Simulation summary

- bismuth(I) iodide in No. 221: GGA-PBE (remark: doubtful) DOS within ~0.2 eV of E_F 0.809 states/eV per atom
- WNbSe3Te in No. 156: GGA-PBEsol DOS within ~0.2 eV of E_F 0.503 states/eV per atom